First-principles data

| crystal | space group | case | method | result |
|---|---|---|---|---|
| Sn2GeSeTe2 | P3m1 | (11-20) surface, 4.3 Å film | PBE | average nearest-neighbor distance ⟨dNN⟩ 2.791 Å; distance between the top and bottom atomic planes of the slab 2.096 Å; smallest interatomic separation 2.582 Å |
| TiSe (titanium(II) selenide) | Pnma | (100) face, thickness t = 9.6 Å | PBEsol | average nearest-neighbor distance ⟨dNN⟩ 2.492 Å; distance between the top and bottom atomic planes of the slab 9.833 Å; smallest interatomic separation 2.454 Å |
| Ag | Fm-3m | (001) surface, 12.2 Å film | PBEsol | average nearest-neighbor distance ⟨dNN⟩ 2.846 Å; distance between the top and bottom atomic planes of the slab 10.04 Å; smallest interatomic separation 2.837 Å |
| Sn₂ZrPtS₈ | - | 2D slab | PBEsol | average nearest-neighbor distance ⟨dNN⟩ 2.454 Å; separation of the outermost nuclei along the surface normal 3.017 Å; unit-cell edge length a 7.129 Å; lattice constant b 12.58 Å; mean interatomic distance between platinum and its 6 nearest neighbouring atoms 2.397 Å; mean interatomic distance between zirconium and its 6 nearest neighbouring atoms 2.572 Å |